{"formula": "Co3UB2", "sg": "P6/mmm", "xc": "PBEsol, harmonic", "PBEsol frequency of the lowest zone-center optical mode (imaginary given as negative) [cm-1]": 126, "PBEsol maximum zone-center phonon frequency without the nonanalytic term [cm-1]": 660, "lowest phonon frequency at cell-doubling q-points (PBEsol, negative if imaginary) [cm-1]": -131, "PBEsol frequency of the most unstable phonon mode (negative, or 0 if no mode is unstable) [cm-1]": -131, "maximum phonon frequency (PBEsol) [cm-1]": 720}